Computed values

formula, symmetry, case, theory, remark, result
Ba2SI2, "C2/m, no. 12", -, HSE06+D3, -, theoretical bandgap 3.72 eV
MgPd2Ga, P63/mmc, "neutral Mg vacancy, 32-atom cell, from the pure elements", r2SCAN, -, E_f 2.41 eV
KP, "P212121, no. 19", "Te_P (6-fold site), substitution level 1/16", HSE06, -, a-axis lattice constant 6.185 Å; b 6.603 Å; lattice constant c 11.53 Å; atomic volume change ΔΩ/Ω0 4.168 %
Mg2NiSi, "P63/mmc, no. 194", "(11-20)-oriented surface, 6.1-Å-thick slab", MS-PBEl, -, WF 3.93 eV
LiYbS2, "R-3m, no. 166", "Cl_S, substitution level 1/14", r2SCAN, -, a-axis lattice constant 3.867 Å; lattice constant c 18.37 Å; average bond length at the dopant site (6 nearest neighbors) 2.858 Å; atomic volume change ΔΩ/Ω0 0.921 %
Y3PdAg2, "P4/mmm, no. 123", "(110)-oriented surface, 10.0-Å-thick slab", r2SCAN, -, WF 3.27 eV
GeSi5, "P2/c, no. 13", "(001)-oriented surface, hydrogen-terminated film, 12.3 Å thick", r2SCAN+rVV10, "doubtful: the cells may differ in a second way, such as a distortion that only some of them made, so their differences needn't come from the stated change", CBM depth below vacuum 3.82 eV
SrNiF6, "R-3m, no. 166", "(11-20)-oriented surface, 10.7-Å-thick slab", PBEsol+U, -, ionization energy 8.89 eV
Zr5S2, "C2/c, no. 15", "(001)-oriented surface, 9.6-Å-thick slab", LDA, -, WF 3.79 eV
Pd3AgSe6, "R3, no. 146", "Ag_Pd[0] (site 1 of 3), pure-element reservoirs, 40-atom supercell", HSE06, doubtful: it includes the strain energy of another functional's geometry, E_f 1.36 eV
Ag4Cu, "C2/c, no. 15", "(110)-oriented surface, 8.7-Å-thick slab", HSE06, -, theoretical bandgap 0.00 eV
SrIn2Bi, "Pmmn, no. 59", "(100)-oriented surface, 4.9-Å-thick slab", r2SCAN, -, average distance from each atom to its closest neighbor 3.312 Å; separation of the film's two opposite outermost atomic planes 4.009 Å; smallest interatomic separation 3.273 Å